DFT results

| compound | symmetry | system | measured | functional | result |
|---|---|---|---|---|---|
| Cs2CoSiO4 | I-4 | - | - | PBE | density 4.93 g/cm³; energy above competing phases 104 meV/atom; cohesive energy 4.76 eV/atom |
| RbSr2InBr6 | Pmn21 | - | - | r²SCAN+rVV10 | density 3.93 g/cm³; energy above competing phases 53 meV/atom; cohesive energy 3.60 eV/atom |
| high-temperature cubic barium sulfate | - | - | BaSO4 (Pnma): cohesive energy 2929 kJ/mol (298.15 K, enthalpy of atomisation at 298 K); BaSO4 (barite, Pnma): density 4.4 g/cm³ (single crystal, 298 K) | r2SCAN | density 4.00 g/cm³; energy above competing phases 152 meV/atom; cohesive energy 5.03 eV/atom |
| HfSeS | R-3m | - | - | r2SCAN | density 6.25 g/cm³; energy above competing phases 5 meV/atom; cohesive energy 5.62 eV/atom |
| NaMgPS4 | I-4 | - | - | r2SCAN | density 2.21 g/cm³; energy above competing phases 35 meV/atom; cohesive energy 3.53 eV/atom |
| vanadium(V) oxide (V2O5) | Pnma | - | V2O5 (Pmmn): density 3.357 g/cm³, cohesive energy 5.68 eV per atom (atomization enthalpy at 298 K, from measured heats, thermochemical cycle) | r²SCAN+rVV10 | density 3.55 g/cm³; energy above competing phases 24 meV/atom; cohesive energy 5.92 eV/atom |
| Lu2CS | P63/mmc | - | - | r2SCAN | density 9.35 g/cm³; energy above competing phases 19 meV/atom; cohesive energy 6.34 eV/atom |
| tetragonal thallium(I) perrhenate | - | - | TlReO4 (phase not stated): density 6.89 g/cm³ | r2SCAN | density 6.90 g/cm³; energy above competing phases -171 meV/atom; cohesive energy 5.16 eV/atom |
| hexagonal beryllium nitride | - | - | density 2.71 g/cm³ (β, hexagonal, theoretical (X-ray) density) | PBE | density 2.66 g/cm³; cohesive energy 5.38 eV/atom |
| Co2ZrPb | Fm-3m | - | - | r2SCAN | density 10.80 g/cm³; energy above competing phases 104 meV/atom; cohesive energy 4.59 eV/atom; states at Fermi level 0.20 per eV per atom |
| Rb2MnCl6 | Fm-3m | - | - | r²SCAN+U+rVV10 | density 3.13 g/cm³; energy above competing phases -36 meV/atom |
| NaCl-type uranium mononitride | - | - | density 14.4 g/cm³ (fcc), cohesive energy 1286 kJ/mol (heats of formation) | PBE | density 14.50 g/cm³; energy above competing phases -156 meV/atom; cohesive energy 7.06 eV/atom; states at Fermi level 1.90 per eV per atom |
| Ti4FeSi3 | I4/mcm | - | - | r2SCAN | density 4.75 g/cm³; cohesive energy 5.39 eV/atom; states at Fermi level 0.518 per eV per atom |
| tungsten trifluoride (WF3) | P63/mcm | spin-paired calculation | - | r²SCAN+rVV10 | density 7.72 g/cm³; cohesive energy 4.60 eV/atom; states at Fermi level 0.338 per eV per atom |
| LaYAg2As4 | Cm | - | - | r²SCAN+rVV10 | density 7.20 g/cm³; cohesive energy 4.30 eV/atom; states at Fermi level 0.135 per eV per atom |
| Sr2SiS4 | Fd-3m | - | Sr2SiS4 (monoclinic, P21/m): density 3.23 g/cm³ (X-ray density) | r²SCAN+rVV10 | density 3.15 g/cm³; energy above competing phases 273 meV/atom; cohesive energy 4.57 eV/atom |
| BaGaSiH | P-3m1 | - | - | r2SCAN | density 4.69 g/cm³; cohesive energy 3.49 eV/atom |
| tetragonal thallium indium ditelluride | - | - | - | r²SCAN+rVV10 | density 7.27 g/cm³; cohesive energy 2.98 eV/atom |
| TlAuSe | Pmma | - | - | PBEsol | density 9.32 g/cm³; states at Fermi level 0.11 per eV per atom |
| Li3Co2O5 | C2 | - | - | r²SCAN+U | density 4.59 g/cm³; energy above competing phases 34 meV/atom |
| BeB2C2 | Cc | - | - | r2SCAN | density 2.31 g/cm³; cohesive energy 6.42 eV/atom |
| RbTlO2 | I-42d | - | - | r2SCAN | density 6.66 g/cm³; energy above competing phases 40 meV/atom; cohesive energy 3.21 eV/atom |
| Sr2LaCl7 | P21/m | - | - | r²SCAN+rVV10 | density 2.97 g/cm³; energy above competing phases 83 meV/atom; cohesive energy 4.55 eV/atom |
| CeMn2Co3P3 | Cmcm | - | - | PBE | density 7.33 g/cm³; energy above competing phases 54 meV/atom; cohesive energy 4.93 eV/atom; states at Fermi level 0.70 per eV per atom |
| Ca5Mn2Sn2Te3 | I4/mmm | - | - | r2SCAN | density 4.44 g/cm³; energy above competing phases 15 meV/atom; cohesive energy 3.74 eV/atom |
| HfONH | Pnma | - | - | r²SCAN+D4 | density 8.17 g/cm³; energy above competing phases 35 meV/atom |
| ordered Bi2Te1.25S1.75 | R3m | - | - | PBE | density 6.61 g/cm³; energy above competing phases 9 meV/atom; cohesive energy 3.00 eV/atom |
| TiIrGe | P-62m | no spin | - | r2SCAN | density 11.37 g/cm³; cohesive energy 5.99 eV/atom; states at Fermi level 0.78 per eV per atom |
| Ag2ScAlSe4 | I-4 | - | - | r²SCAN+rVV10 | density 4.87 g/cm³; energy above competing phases 96 meV/atom; cohesive energy 4.04 eV/atom |
| Ba2CdZnO2S2 | I-4m2 | - | - | r2SCAN | density 5.50 g/cm³; cohesive energy 4.18 eV/atom |
| Ba2CuO2Cl | R-3m | - | - | PBE | density 4.40 g/cm³; cohesive energy 4.65 eV/atom |
| Nb4SiTe4 | I4/mmm | - | - | r²SCAN+rVV10 | density 5.24 g/cm³; energy above competing phases 36 meV/atom; cohesive energy 5.33 eV/atom; states at Fermi level 0.19 per eV per atom |